Computed values

At the RPBE//rev-vdW-DF2 level, the reaction cyclo[C(CC)CCHCHCHCH]* + O* → cyclo[C(CC)CCCHCHCH]* + OH* on Ru(10-15) shows an activation barrier from the separately adsorbed reactants of 1.94 eV.
According to RPBE//rev-vdW-DF2, the reaction step from Al(CH$_3$)$_3$Cl* and MoCl$_4$* to Al(CH$_3$)$_2$Cl* and Mo(CH$_3$)Cl$_4$* on the Mo(321) facet (remark: the barrier may be far too high, as the path may not begin at the reactant's lowest pose; only an estimate, as no saddle converged; further bonds break past the saddle) has an activation barrier from the separately adsorbed reactants of 1.75 eV.
At the r2SCAN+rVV10//rev-vdW-DF2 level, the reaction Ir(Me-amd)(CO)2* + O* → Ir(Me-amd)(CO)* + CO2* on Ir(111) (Me-amd: N,N'-dimethylacetamidinate) (remark: the same calculation in rev-vdW-DF2 missed its lab check) shows an activation barrier from the separately adsorbed reactants of 1.52 eV.
At the RPBE//rev-vdW-DF2 level, the reaction of adsorbed RhCl with adsorbed H to give adsorbed Rh and adsorbed HCl on the (211) surface of rhodium (remark: freeing the products takes more than this barrier; only an estimate, as no saddle converged; a reactant or product has no intact minimum) shows an activation barrier from the separately adsorbed reactants of 1.68 eV.
At the RPBE//rev-vdW-DF2 level, *AlH(CH$_3$)$_2$Cl + *TaCl$_4$ → *Ta(CH$_3$)Cl$_4$ + *AlH(CH$_3$)Cl on Al-terminated Al$_3$Ta(110) (remark: the program warned about an electronic state; the saddle is only one stage's, and another may be higher; the barrier may be too low, as DFT didn't follow the whole path; DFT didn't follow the whole path) shows an activation barrier from the separately adsorbed reactants of 2.51 eV.
At the r2SCAN+rVV10//rev-vdW-DF2 level, *AlH(CH$_3$)$_2$Cl + *TiCl$_3$ → *Al(CH$_3$)$_2$Cl + *TiHCl$_3$ on Al-terminated Al$_3$Ti(110) (remark: the same calculation in rev-vdW-DF2 missed its lab check; may include the slab's own magnetism; further bonds break past the saddle) shows an activation barrier from the separately adsorbed reactants of 0.74 eV.
At the optB88-vdW//rev-vdW-DF2 level, the reaction TiCpCl3* + SiH3* → TiCpCl2* + SiH3Cl* on Si-terminated C54-TiSi2(111) (remark: the same calculation in rev-vdW-DF2 missed its lab check; only an estimate, as no saddle converged) shows an activation barrier from the separately adsorbed reactants of 0.54 eV.